Q: What does DFT-r2SCAN give for an O atom (bonded to 2 Ga and 2 Zn; 3.13 Å from the defect) at an O vacancy holding one H (charge +1; as H on metal; the missing O was bonded to 1 Ga and 2 Zn; nearest metals Zn at 1.7 Å, Zn at 1.8 Å, Ga at 2.9 Å, Zn at 3.0 Å and Zn at 3.5 Å) in amorphous gallium-zinc oxide (1:5 Ga:Zn) (remark: such values missed their lab check; a learned potential made the glass)?
A: The ¹⁷O QCC (C_Q) is -1.75 MHz and the asymmetry parameter η of the electric field gradient tensor is 0.58.

Q: What does r²SCAN with semicore states give for an O atom (bonded to 2 Ga and 1 Zn at 1.82 to 1.99 Å) in amorphous 3:1:1 indium-gallium-zinc oxide (defect-free, melt-quenched sample 6) (remark: such values missed their lab check; a learned potential made the glass)?
A: The ¹⁷O QCC (C_Q) is 4.05 MHz.

Task: estimate the LAK on r²SCAN geometries result for an O atom (bonded to 2 In and 2 Ga at 1.99 to 2.20 Å) in amorphous indium-gallium oxide (2:1 In:Ga) (defect-free, melt-quenched sample 4) (remark: such values missed their lab check; a learned potential made the glass).
Answer: ¹⁷O QCC (C_Q) -2.59 MHz

Task: estimate the r²SCAN with semicore states result for an O atom (bonded to 3 Ga and 1 Zn at 1.84 to 2.50 Å) in amorphous gallium-zinc oxide (2:1 Ga:Zn) (defect-free, melt-quenched sample 5) (remark: such values missed their lab check; a learned potential made the glass).
Answer: ¹⁷O QCC (C_Q) 4.92 MHz

Q: What does LAK on r²SCAN geometries give for an O atom (bonded to 1 Ga and 3 Zn; 3.72 Å from the defect) at an O vacancy (charge +2; the missing O was bonded to 1 Ga and 2 Zn; nearest metals Zn at 1.8 Å, Ga at 1.9 Å, Zn at 2.2 Å, Ga at 3.1 Å and Zn at 3.4 Å) in amorphous gallium-zinc oxide (1:2 Ga:Zn) (remark: such values missed their lab check; a learned potential made the glass; includes a lasting rearrangement of the glass)?
A: The ¹⁷O QCC (C_Q) is 2.51 MHz.

Q: What does LAK on r²SCAN geometries give for an O atom (bonded to 2 In and 1 Ga; 2.74 Å from the defect) at an O vacancy holding one H (charge +1; as H on metal; the missing O was bonded to 2 In and 2 Zn; nearest metals Zn at 1.9 Å, In at 2.0 Å, Zn at 2.3 Å, In at 2.4 Å and Ga at 3.4 Å) in amorphous InGaZnO4 (cooled at 3 K/ps) (remark: such values missed their lab check; a learned potential made the glass; the sign means little, as η is near 1)?
A: The ¹⁷O QCC (C_Q) is 3.14 MHz.

Task: estimate the LAK on r²SCAN geometries result for an O atom (of a hydroxyl; neighbours Zn at 1.97 Å (which has 5 O), Zn at 2.16 Å (4 O), In at 2.22 Å (6 O); H at 0.984 Å; 0.98 Å from the defect) at interstitial H (charge +1; as a hydroxyl; nearest metals Zn at 2.4 Å, In at 2.5 Å, Zn at 2.5 Å, Ga at 2.6 Å and Zn at 2.7 Å) in amorphous In-Ga-Zn oxide (In:Ga:Zn = 3:2:1) (remark: such values missed their lab check; a learned potential made the glass).
Answer: ¹⁷O QCC (C_Q) -5.28 MHz and asymmetry parameter η of the electric field gradient tensor 0.64

Q: What does LAK on r²SCAN geometries give for an O atom (bonded to 2 Ga and 1 Zn; to 3 Ga and 1 Zn without the defect; 2.74 Å from the defect) at interstitial H (charge +1; as a hydroxyl; nearest metals Ga at 2.3 Å, Zn at 2.4 Å, Zn at 2.4 Å, Ga at 2.7 Å and Ga at 3.0 Å) in amorphous 1:4:1 indium-gallium-zinc oxide (remark: such values missed their lab check; a learned potential made the glass)?
A: The ¹⁷O QCC (C_Q) is -4.06 MHz.

Q: What does LAK on r²SCAN geometries give for an O atom (bonded to 3 In and 1 Ga at 1.89 to 2.26 Å) in amorphous In-Ga-Zn oxide (In:Ga:Zn = 5:1:6) (defect-free, quenched sample 7) (remark: such values missed their lab check; a learned potential made the glass)?
A: The ¹⁷O QCC (C_Q) is -1.66 MHz.

Q: What does LAK on r²SCAN geometries give for an O atom (bonded to 2 In and 1 Ga; 3.35 Å from the defect) at an O vacancy (charge +2; the missing O was bonded to 1 In and 2 Ga; nearest metals Ga at 1.9 Å, Ga at 2.3 Å, In at 2.5 Å, In at 3.0 Å and Ga at 3.2 Å) in amorphous In-Ga-Zn oxide (In:Ga:Zn = 2:3:1) (remark: such values missed their lab check; a learned potential made the glass)?
A: The ¹⁷O QCC (C_Q) is 3.69 MHz.

Task: estimate the r²SCAN with semicore states result for an O atom (bonded to 2 In, 1 Ga and 1 Zn at 1.97 to 2.17 Å) in amorphous 1:2:1 indium-gallium-zinc oxide (defect-free, melt-quenched sample 8) (remark: such values missed their lab check; a learned potential made the glass).
Answer: ¹⁷O QCC (C_Q) 2.41 MHz

Q: What does LAK on r²SCAN geometries give for an O atom (bonded to 3 Ga at 1.83 to 1.88 Å) in amorphous gallium-zinc oxide (5:1 Ga:Zn) (defect-free, melt-quenched sample 7) (remark: such values missed their lab check; a learned potential made the glass)?
A: The ¹⁷O QCC (C_Q) is 5.42 MHz.

Task: estimate the LAK on r²SCAN geometries result for an O atom (of a hydroxyl; neighbours Ga at 1.99 Å (which has 5 O), Ga at 2.18 Å (6 O), In at 2.25 Å (6 O); H at 0.967 Å; 0.97 Å from the defect) at interstitial H (charge -1; as a hydroxyl; nearest metals Ga at 2.4 Å, Ga at 2.7 Å, In at 2.7 Å, Ga at 2.8 Å and In at 3.2 Å) in amorphous indium-gallium oxide (1:5 In:Ga) (remark: such values missed their lab check; a learned potential made the glass; it may ionize in a larger cell; metals trap two of the electrons, and in HSE06 such forms are almost never as stable as charge +1).
Answer: ¹⁷O QCC (C_Q) -7.03 MHz and asymmetry parameter η of the electric field gradient tensor 0.40

Q: What does HSE06 on r²SCAN geometries give for an O atom (bonded to 1 In and 3 Zn; 2.91 Å from the defect) at an O vacancy with one H 2.5 Å away (charge -1; as H on metal; the missing O was bonded to 1 In and 3 Zn; the metals nearest to the vacant site are Zn at 1.5 Å, Zn at 1.7 Å, In at 2.1 Å, Zn at 2.1 Å and Zn at 3.1 Å) in amorphous indium-zinc oxide (1:3 In:Zn) (remark: such values missed their lab check; a learned potential made the glass; it may ionize in a larger cell; metals trap two of the electrons, and in HSE06 such forms are almost never as stable as charge +1)?
A: The ¹⁷O QCC (C_Q) is 4.06 MHz.

Q: What does HSE06 on r²SCAN geometries give for an O atom (bonded to 3 In and 1 Zn; 2.95 Å from the defect) at interstitial H (charge -1; as H on metal; nearest metals Zn at 1.6 Å, In at 2.0 Å, In at 2.7 Å, Zn at 2.7 Å and Zn at 2.8 Å) in amorphous indium-zinc oxide (1:1 In:Zn) (remark: such values missed their lab check; a learned potential made the glass; usually not the lowest form at this charge; includes a lasting rearrangement of the glass)?
A: The ¹⁷O QCC (C_Q) is -2.41 MHz.

Q: What does DFT-r2SCAN give for an O atom (bonded to 1 In and 2 Ga; 2.65 Å from the defect) at an O vacancy holding one H (charge +1; as H on metal; the missing O was bonded to 1 In and 2 Ga; nearest metals Ga at 1.9 Å, Ga at 1.9 Å, In at 2.4 Å, In at 3.4 Å and Ga at 3.5 Å) in amorphous In-Ga oxide (In:Ga = 1:1) (remark: such values missed their lab check; a learned potential made the glass)?
A: The ¹⁷O QCC (C_Q) is 5.55 MHz and the asymmetry parameter η of the electric field gradient tensor is 0.38.

Q: What does HSE06 on r²SCAN geometries give for an O atom (bonded to 2 In and 1 Ga; to 3 In and 1 Ga without the defect; 1.77 Å from the defect) at an O vacancy (charge +2; the missing O was bonded to 2 In and 1 Ga; nearest metals Ga at 2.0 Å, In at 2.5 Å, In at 3.0 Å, In at 3.2 Å and Ga at 3.4 Å) in amorphous indium-gallium oxide (3:1 In:Ga) (remark: such values missed their lab check; a learned potential made the glass; includes a lasting rearrangement of the glass)?
A: The ¹⁷O QCC (C_Q) is 4.66 MHz.

Task: estimate the HSE06 on r²SCAN geometries result for an O atom (bonded to 3 Ga; to 3 Ga and 1 Zn without the defect; 2.78 Å from the defect) at an O vacancy holding one H (charge -1; as H on metal; the missing O was bonded to 1 Ga and 3 Zn; nearest metals Zn at 1.7 Å, Zn at 1.9 Å, Ga at 2.2 Å, Zn at 2.6 Å and Ga at 3.2 Å) in amorphous gallium-zinc oxide (1:1 Ga:Zn) (remark: such values missed their lab check; a learned potential made the glass; metals trap two of the electrons).
Answer: ¹⁷O QCC (C_Q) 4.33 MHz

Q: What does HSE06 on r²SCAN geometries give for an O atom (neighbours Zn at 1.94 Å (which has 4 O), Zn at 2.00 Å (4 O), In at 2.14 Å (5 O), Zn at 2.18 Å (4 O); 2.32 Å from the defect) at an O vacancy holding two H (charge 0; as two H on metals; the missing O was bonded to 3 In and 1 Zn; nearest metals In at 2.0 Å, Zn at 2.3 Å, In at 2.5 Å, In at 2.5 Å and Zn at 2.6 Å) in amorphous 2:1:3 indium-gallium-zinc oxide (remark: such values missed their lab check; a learned potential made the glass)?
A: The ¹⁷O QCC (C_Q) is 2.26 MHz and the asymmetry parameter η of the electric field gradient tensor is 0.53.

Task: estimate the HSE06 on r²SCAN geometries result for an O atom (bonded to 4 In; 3.30 Å from the defect) at an O vacancy holding one H (charge -1; as H on metal; the missing O was bonded to 4 In; nearest metals In at 1.9 Å, In at 1.9 Å, In at 2.2 Å, In at 2.7 Å and In at 3.9 Å) in amorphous 4:1:1 indium-gallium-zinc oxide (remark: such values missed their lab check; a learned potential made the glass; it may ionize in a larger cell; metals trap two of the electrons, and in HSE06 such forms are almost never as stable as charge +1).
Answer: ¹⁷O QCC (C_Q) 2.45 MHz

Q: What does DFT-r2SCAN give for an O atom (neighbours Zn at 1.95 Å (which has 4 O), Zn at 1.97 Å (4 O), In at 2.14 Å (5 O), In at 2.28 Å (4 O); 3.15 Å from the defect) at an O vacancy (charge 0; the missing O was bonded to 3 In and 1 Zn; nearest metals In at 2.0 Å, Zn at 2.4 Å, In at 2.5 Å, In at 2.5 Å and In at 3.0 Å) in amorphous 1:3:6 indium-gallium-zinc oxide (remark: such values missed their lab check; a learned potential made the glass; it may ionize in a larger cell)?
A: The ¹⁷O QCC (C_Q) is 2.22 MHz and the asymmetry parameter η of the electric field gradient tensor is 0.50.

Task: estimate the HSE06 on r²SCAN geometries result for an O atom (bonded to 4 In; 2.98 Å from the defect) at an O vacancy (charge 0; the missing O was bonded to 4 In; nearest metals In at 2.0 Å, In at 2.1 Å, In at 2.3 Å, In at 2.8 Å and In at 3.4 Å) in amorphous In2O3 (remark: such values missed their lab check; a learned potential made the glass; the structure isn't a minimum in HSE06; it may ionize in a larger cell).
Answer: ¹⁷O QCC (C_Q) -2.60 MHz

Q: What does r²SCAN with semicore states give for an O atom (bonded to 2 In and 2 Zn at 2.01 to 2.24 Å) in amorphous indium-zinc oxide (1:2 In:Zn) (defect-free, melt-quenched sample 3) (remark: such values missed their lab check; a learned potential made the glass)?
A: The ¹⁷O QCC (C_Q) is -1.39 MHz.

Q: What does r²SCAN with semicore states give for an O atom (bonded to 2 In and 1 Ga at 1.81 to 2.16 Å) in amorphous 5:1:3 indium-gallium-zinc oxide (defect-free, melt-quenched sample 5) (remark: such values missed their lab check; a learned potential made the glass)?
A: The ¹⁷O QCC (C_Q) is 5.29 MHz.

Task: estimate the HSE06 on r²SCAN geometries result for an O atom (bonded to 1 In and 2 Ga; 2.89 Å from the defect) at interstitial H (charge -1; as a hydroxyl; nearest metals Ga at 2.5 Å, In at 2.7 Å, Ga at 3.1 Å, In at 3.2 Å and Ga at 3.2 Å) in amorphous indium-gallium oxide (1:2 In:Ga) (remark: such values missed their lab check; a learned potential made the glass; the structure isn't a minimum in HSE06; metals trap two of the electrons, and in HSE06 such forms are almost never as stable as charge +1; includes a lasting rearrangement of the glass).
Answer: ¹⁷O QCC (C_Q) 5.54 MHz

Q: What does HSE06 on r²SCAN geometries give for an O atom (bonded to 1 In and 2 Zn; 3.25 Å from the defect) at interstitial H (charge -1; as H on metal; nearest metals Ga at 1.8 Å, In at 2.1 Å, Ga at 2.5 Å, Zn at 2.6 Å and Ga at 2.6 Å) in amorphous 1:3:2 indium-gallium-zinc oxide (remark: such values missed their lab check; a learned potential made the glass; usually not the lowest form at this charge)?
A: The ¹⁷O QCC (C_Q) is 4.89 MHz.

Q: What does r²SCAN with semicore states give for an O atom (bonded to 4 In at 2.06 to 2.45 Å) in amorphous indium-zinc oxide (5:1 In:Zn) (defect-free, melt-quenched sample 3) (remark: such values missed their lab check; a learned potential made the glass)?
A: The ¹⁷O QCC (C_Q) is 2.30 MHz.

Q: What does HSE06 on r²SCAN geometries give for an O atom (bonded to 4 Zn; 3.58 Å from the defect) at interstitial H (charge -1; as a hydroxyl; nearest metals Zn at 2.4 Å, Zn at 2.5 Å, Zn at 2.7 Å, Zn at 2.8 Å and In at 2.8 Å) in amorphous In-Zn oxide (In:Zn = 1:5) (remark: such values missed their lab check; a learned potential made the glass; it may ionize in a larger cell; metals trap two of the electrons, and in HSE06 such forms are almost never as stable as charge +1; includes a lasting rearrangement of the glass)?
A: The ¹⁷O QCC (C_Q) is 3.90 MHz.

Task: estimate the LAK on r²SCAN geometries result for an O atom (neighbours Ga at 1.85 Å (which has 4 O), Ga at 1.89 Å (4 O), Ga at 2.07 Å (5 O); 2.68 Å from the defect) at interstitial H (charge -1; as H on metal; nearest metals Ga at 1.6 Å, Ga at 2.3 Å, Ga at 3.0 Å, Ga at 3.1 Å and Ga at 3.2 Å) in non-crystalline Ga2O3 (remark: such values missed their lab check; a learned potential made the glass; usually not the lowest form at this charge).
Answer: ¹⁷O QCC (C_Q) 5.32 MHz and asymmetry parameter η of the electric field gradient tensor 0.36

Q: What does HSE06 on r²SCAN geometries give for an O atom (bonded to 4 In; 2.91 Å from the defect) at an O vacancy (charge +2; the missing O was bonded to 3 In; nearest metals In at 2.0 Å, In at 2.3 Å, Zn at 3.3 Å, In at 3.3 Å and In at 3.6 Å) in amorphous In-Zn oxide (In:Zn = 2:1) (remark: such values missed their lab check; a learned potential made the glass; the structure isn't a minimum in HSE06; includes a lasting rearrangement of the glass)?
A: The ¹⁷O QCC (C_Q) is 2.46 MHz.

Q: What does DFT-r2SCAN give for an O atom (bonded to 3 In; 3.56 Å from the defect) at interstitial H (charge -1; as a hydroxyl; nearest metals Zn at 2.5 Å, Zn at 2.6 Å, Zn at 2.6 Å, Zn at 2.6 Å and In at 2.7 Å) in amorphous In-Ga-Zn oxide (In:Ga:Zn = 1:1:2) (remark: such values missed their lab check; a learned potential made the glass; it may ionize in a larger cell; metals trap two of the electrons, and in HSE06 such forms are almost never as stable as charge +1; includes a lasting rearrangement of the glass)?
A: The ¹⁷O QCC (C_Q) is 4.69 MHz and the asymmetry parameter η of the electric field gradient tensor is 0.35.